DFT results

1. Ga in place of one Ir atom 2.2 Å below the Ir(111) surface: rev-vdW-DF2 height of Ga relative to the top atomic plane of the clean surface -2.19 Å, off-site relaxation distance of gallium 0.01 Å, nearest-neighbor Ga–Ir distance 2.67 Å, Ga Bader charge 0.90 e, maximum host-atom displacement 0.03 Å
2. m-HfO2, carbon on the oxygen site, charge +3, spin 1/2, on the O site with 3 Hf at a mean 2.08 Å, about C1 symmetry, nucleus: C with 2 O at 1.38 to 1.40 Å and 3 Hf at 2.31 to 2.63 Å, part of the defect and with the most spin: DD-PBE0 on HSE06 geometries isotropic HFCC for ¹³C 90.8 MHz, dipolar ¹³C hyperfine coupling constant T (A∥ = a_iso + 2T) 59.4 MHz, integrated spin magnetization in the atom's Voronoi volume 0.542 electrons
3. gaseous CF3SO3H, name: trifluoromethanesulfonic acid: B2GP-PLYP-D3(BJ)//ωB97X-D3(BJ) (remark: an electronic state is unsure) IE_v 12.87 eV
4. gas-phase dissociative electron attachment e⁻ + AsH2(OiPr) → AsH2⁻ + OiPr: r2SCAN-D4//ωB97X-D3(BJ) (remark: not checked against measurements) thermodynamic threshold (T = 0 K) 1.47 eV
5. excess Ru atom in non-crystalline Ta2O5, q = 0, mean over supercells: r²SCAN (remark: a learned potential made the glass) Bader charge on the ruthenium (Ru) atom at the migration transition state 0.56 e, M_tot at the migration TS 0 μ_B, distance from Ru to its nearest atom at the transition state of migration 1.98 Å, E_strain of the glass (transition state of migration) 2.47 eV
6. aqueous conversion of [Ga(HO2)(OH)(H2O)4]⁺ (octahedral, singlet, ligand bound by 1 O, protonated at O) to [Ga(HO2)(OH)(H2O)3]⁺ (trigonal bipyramidal, singlet, ligand bound by 1 O, protonated at O), balanced by liquid water; ligand, in any protonation state: peroxide: LC-ωPBE-D3(BJ)/SMD//B3LYP-D4 with no outer waters (remark: not checked against measurements) standard Gibbs free energy change at 25 °C 5.6 kJ/mol
7. bare NiAl(110), reaction RuCp2 → C10H9Ru* + H* (by C-H scission; RuCp2 = bis(cyclopentadienyl)ruthenium), 0.92 nm² cell, gas at 10 Pa: transition-state theory on r2SCAN+rVV10 (remark: this method missed its lab check on sticking probabilities; assumes that the H is carried off) log10(net TOF / s⁻¹) at 150 °C, without competing reactions -0.1, log10(net TOF / s⁻¹) at 250 °C, without competing reactions 0.0, log10(net TOF / s⁻¹) at 350 °C, without competing reactions 0.1, log10(net TOF / s⁻¹) at 450 °C, without competing reactions 0.2
8. isolated neutral Tc–Pb atom pair, lowest electronic state found, relative to the separated-atom limit: scalar-relativistic Hartree-Fock (remark: not checked against measurements) two-body interaction energy at 0.4 Å separation 7996.7 eV, two-body interaction energy at 0.45 Å separation 5585.8 eV, two-body interaction energy at 0.5 Å separation 4013.5 eV, two-body interaction energy at 0.6 Å separation 2226.7 eV, two-body interaction energy at 0.7 Å separation 1298.0 eV, two-body interaction energy at 0.8 Å separation 770.5 eV
9. GaBr3-adsorbed hydroxylated α-Al2O3 (0001) surface, 15.3 bridging OH groups/nm², coverage 0.73 × 10¹⁴ cm⁻², molecular state: r2SCAN+rVV10 (remark: not checked against measurements; counts from the monomer, though the vapour can be largely dimers) energy of adsorption, negative when adsorption is favorable -1.99 eV
10. CuCl bulk in F-43m, etch reaction CuCl(s) + CH3COOH(g) → Cu(CH3COO)(g) + HCl(g): HSE06-D3(BJ)//r2SCAN+rVV10 (remark: only r2SCAN+rVV10 has a lab check's verdict) overall reaction energy, normalised to the number of atoms removed 3.36 eV
11. Rh(EtCp)(cod) adsorbed on Rh(211), cod: 1,5-cyclooctadiene: rev-vdW-DF2 (remark: this method missed its lab check on binding energies; some starts fell apart, so it may be short-lived) adsorption free energy in the harmonic approximation at 200 °C and 10 Pa -1.89 eV, adsorption free energy in the harmonic approximation at 300 °C and 10 Pa -1.58 eV, adsorption free energy in the harmonic approximation at 400 °C and 10 Pa -1.28 eV
12. free-standing TiO2(101) thin film (rutile, P42/mnm, 6 cation layers), 2×1 in-plane cell, uptake of 7 H2O per face per 50 Å²: LDA on r2SCAN+rVV10 geometries (remark: not checked against measurements; these methods wrongly put other TiO2 phases below rutile) energy with respect to bulk rutile (P42/mnm) and gas-phase H2O at 0 K -418.7 meV per cation
13. interstitial O in a non-crystalline In-Ga-Zn mixed oxide (In:Ga:Zn = 10:1:1 by moles of metal), charge -2, as an oxide ion, with O bonded to Ga at 1.89 Å, In at 2.09 Å, In at 2.11 Å: r²SCAN (remark: a learned potential made the glass) highest harmonic LVM wavenumber of the defect in a rigid host 627 cm⁻¹, net charge on that O (Bader partitioning) -1.30 e
14. Te impurity at the Σ5 (310)[001] symmetric tilt grain boundary in face-centered cubic Ag, replacing silver 1.3 Å from the grain-boundary plane, one solute atom for every 1.07 nm²: r²SCAN (remark: this method missed its lab check) segregation energy relative to a substitutional site in bulk Ag (negative = favorable segregation) -0.56 eV
15. Pt(111) with one top-layer Pt atom replaced by In: BEEF-vdW on rescaled rev-vdW-DF2 geometries (remark: the same calculation in rev-vdW-DF2 missed its lab check on pure metals) substitution energy of In for Pt (In referenced to gas-phase InH3 minus 3/2 H2, Pt to solid Pt) -3.98 eV, impurity segregation energy, E(this site) − E(same site type 4.6 Å deep) -0.56 eV
16. oxygen vacancy in amorphous InGaZnO4, realization no. 8 of the 168-atom cell: HSE06 (relaxed in HSE06) + transition-state theory with r2SCAN prefactors (remark: a learned potential made the glass; not checked against measurements; corrected for the glass's own relaxation; a lower path may be missing) diffusion activation energy of the defect (charge state +2, 100–400 °C) 1.39 eV, common logarithm of the pre-exponential diffusion constant D₀ in cm² s⁻¹, charge state +2, 100 to 400 °C -1.3
17. gas-phase ligand exchange ZnCl2 + Zn(C2H5)2 → Zn(C2H5)Cl + Zn(C2H5)Cl: ωB97M-V//ωB97X-D3(BJ) (remark: not checked against measurements) reaction enthalpy ΔHr (298 K) -36.8 kJ/mol, Gibbs free energy of reaction at 100 °C and 1 bar -41.9 kJ/mol, Gibbs free energy of reaction at 200 °C and 1 bar -43.5 kJ/mol, Gibbs free energy of reaction at 300 °C and 1 bar -45.1 kJ/mol, Gibbs free energy of reaction at 400 °C and 1 bar -46.6 kJ/mol
18. an O vacancy with added H near the interface of amorphous Al2O3 on β-Ga2O3(-201), 1.1 Å into the β-Ga2O3 from interface 1: HISS (remark: one site in one model; shallow levels aren't counted; the passivant doesn't stay bonded at the defect; its depth differs with its charge) stable charge with the Fermi level at the VBM of β-Ga2O3 3 e, stable charge with the Fermi level at the CBM of β-Ga2O3 1 e
19. ZnO (P63mc) at a doping level of 2.6×10²¹ cm⁻³ (6.25% substitution of Zn by Mo), periodic neutral impurities, r2SCAN lattice of the undoped host, spin-orbit coupling neglected: TASK on r2SCAN geometries (remark: not checked against measurements; dopant states pin the Fermi level, so the carrier count is an estimate) mean energy of the lowest majority-spin Mo d level in the conduction band (above the valence band edge) 3.36 eV, bottom of the lowest majority-spin Mo d level in the conduction band (above the valence band edge) 3.07 eV, top of the lowest majority-spin Mo d level in the conduction band (above the valence band edge) 3.62 eV, fractional occupation of the lowest-energy majority-spin Mo d level in the CB 65 %, share on Mo of the lowest majority-spin Mo d level in the conduction band 66 %
20. InP in F-43m, No. 216, under hydrostatic tension: r²SCAN elastic modulus under equal triaxial loading (3B = 3 × bulk modulus) 204 GPa
21. amidinate transfer from Al(Me-amd)Cl* to the Al/Sc-terminated Al3Sc(111) surface to give AlCl* and Me-amd*, Me-amd: N,N'-dimethylacetamidinate: harmonic transition-state theory on optB88-vdW//rev-vdW-DF2 (remark: the same calculation in rev-vdW-DF2 missed its lab check on barriers) 200 °C forward rate constant, log10(k/s⁻¹) 7.1, 300 °C forward rate constant, log10(k/s⁻¹) 7.8, 400 °C forward rate constant, log10(k/s⁻¹) 8.2, log10(k_rev/s⁻¹) at 300 °C, per site at unit coverages 11.0
22. clean Si(001)-(2×1) with one P atom in the nearest equivalent top-layer site not bonded to the reaction site, reaction PH3(g) → PH2* + H* (dissociative adsorption) at the two atoms of one dimer (bare Si and bare Si), slab model with a 2.36 nm² lateral cell: HSE06-D3(BJ)//r2SCAN+rVV10 (remark: not checked against measurements) reaction energy ΔE, separated reactants → product -2.48 eV
23. F-terminated β-Ga2O3(010) (11.6 F/nm²), reaction Ga(N2H4)* + 3 F* → Ga vacancy + GaF3(N2H4)(g) at a top Ga atom (originally bonded to 3 F and 2 O), periodic surface cell, 1.37 nm² in area: RPBE//r2SCAN+rVV10 (remark: not checked against measurements; the surface is metastable, as it has a lower form) desorption energy of the volatile etch product 2.30 eV
24. reaction Ru(CH2CHCHCH2)(PhEt)* → Ru(CH2CHCHCH2)* + PhEt* on Ru(0001) precovered with 3.8 NH per nm², 1.59 nm² cell, PhEt: ethylbenzene: RPBE//rev-vdW-DF2 (remark: the top lies below the separated reactants or products) ETS relative to the gas-phase reactant 0.99 eV
25. gaseous CF3O, name: trifluoromethoxy radical: r2SCAN-D4//ωB97X-D3(BJ) (remark: not checked against measurements; DFT may falsely share the charge between the ion's pieces) adiabatic ionization energy (the cation is much stretched) 12.74 eV
26. cubic CdTe, gold on the cadmium site: r2SCAN+rVV10 number of unpaired spins in charge state 0 1, number of unpaired spins in charge state -1 0.0
27. O-covered Mo(110) (0.50 ML, threefold sites, 2×1), Ti atom (in C6H18N3Ti; bonded to 3 N, and to 2 O of the surface) of the adsorbed product of the step Ti(NMe2)4 → Ti(NMe2)3* + NMe2*, θ = 0.89 nm⁻²: PBEsol ΔSCF on r2SCAN+rVV10 geometries (remark: its lab check passed, but had no case like this; its calibration, in a metal, may not carry over; the product may have lower forms; less sure for a transition metal in a compound) titanium 2p3/2 electron binding energy below the Fermi level after calibration against a single experimental peak 455.18 eV
28. a free-standing (112) film of 8 cation layers cut from tetragonal (P42/nmc) ZrO2, indexed on a 3.6 × 3.6 × 5.2 Å cell, with 3 × (O replaced by 2 F) on each face per 37 Å² cell: r2SCAN+rVV10 (remark: not checked against measurements; it may have no barrier to the lower form; only metastable; the k-mesh can miss a band edge) IP (average of both sides) 9.83 eV, E_vac − E_CBM averaged over both faces 5.05 eV, computed band gap (counting any surface states) 4.78 eV
29. removal of CO from gaseous RuH2(CO) to leave RuH2: PBE0-D3(BJ)//ωB97X-D3(BJ) (remark: not checked against measurements) bond dissociation energy (BDE) at 0 K 2.54 eV
30. B3 AlAs, As vacancy, +1 charge state, excluding phonon scattering by free carriers: HSE06 (partly with r2SCAN force constants) + T-matrix and Boltzmann transport (remark: the same calculation in r2SCAN missed its lab check on dopants that give free carriers; the defect's scattering is probably a little low; a lower structure may have been missed; this charge state may not be the stable one; rough, as an atom is too loosely held to be harmonic) threshold defect concentration (10% decrease in lattice thermal conductivity κ_lat, 300 K) 1e+18 cm^-3, threshold defect concentration (50% decrease in lattice thermal conductivity κ_lat, 300 K) 1.7e+19 cm^-3
31. bare Cu(111) surface, aniline adsorbed, 0.88 nm² supercell, gas pressure 10 Pa: transition-state theory on rev-vdW-DF2//r2SCAN+rVV10 (remark: this method missed its lab check on desorption) log10 θeq of the intact molecule at 250 °C, neglecting reactions -5.5
32. reaction in which peracetic acid oxidizes the Ge–Si bond of the SiGe model cluster Ge(OH)2F–SiH3 in water, 3 extra explicit H2O, [etchant] = 1 M, multistep oxidation pathway: r2SCAN-D4/SMD//B3LYP-D4 (remark: this method missed its lab check; in ωB97M-V/SMD it lies below a neighboring minimum, so is no barrier from that side) ΔG‡(TS1) vs. separated reactants (Ge–O formation + H transfer, 25 °C) 23.3 kJ/mol